Calculated properties

formula & case & functional & remark & 0 K bond dissociation energy [eV] \\
\hline
the gas-phase dissociation Ta(NtBu)H2 → Ta(NtBu)H + H & - & r²SCAN-D4//ωB97X-D3(BJ) & not checked against measurements; a ground state's spin is unsure; lacks the spin-orbit correction & 3.31 \\
gas-phase dissociation Ta(O)H(OiPr)2 → TaH(OiPr)2 + O & - & ωB97M-V//ωB97X-D3(BJ) & not checked against measurements; a ground state's spin is unsure & 8.35 \\
gas-phase dissociation Ru(Me-amd)2(CO) → Ru(Me-amd)2 + CO & Me-amd: N,N'-dimethylacetamidinato & PBE0-D3(BJ)//ωB97X-D3(BJ) & not checked against measurements & 1.89 \\
gas-phase dissociation SiMe3(NEtMe) → SiMe2(NEtMe) + CH3 & - & r²SCAN-D4//ωB97X-D3(BJ) & not checked against measurements & 3.52 \\
VBr$_{2}$ → VBr + Br (gas phase) & - & CCSD(T)//ωB97X-D3(BJ) & not checked against measurements & 4.27 \\
gas-phase dissociation GaMe(nPr) → Ga(nPr) + CH3 & - & PBE0-D3(BJ)//ωB97X-D3(BJ) & not checked against measurements & 1.50 \\
the gas-phase dissociation SnFCl → SnF + Cl & - & PBE0-D3(BJ)//ωB97X-D3(BJ) & not checked against measurements & 4.03 \\
gas-phase dissociation AlMe2(OtBu) → AlMe2 + OtBu & - & ωB97M-V//ωB97X-D3(BJ) & not checked against measurements & 5.15 \\
the gas-phase dissociation Si(NMe2)2(OEt) → Si(NMe2)2 + OEt & - & r²SCAN-D4//ωB97X-D3(BJ) & not checked against measurements; a structure keeps a stray imaginary mode & 2.92 \\
the gas-phase dissociation WI2 → WI + I & - & PBE0-D3(BJ)//ωB97X-D3(BJ) & not checked against measurements & 3.19 \\
the gas-phase dissociation HiPr-fmd → (CH3)2CHNCHNH + iPr & parent molecule: N,N'-diisopropylformamidine & ωB97M-V//ωB97X-D3(BJ) & not checked against measurements & 3.43 \\
GeH$_{3}$(NiPr$_{2}$)(g) dissociating to GeH$_{3}$(g) and NiPr$_{2}$(g) & - & PBE0-D3(BJ)//ωB97X-D3(BJ) & not checked against measurements & 2.79 \\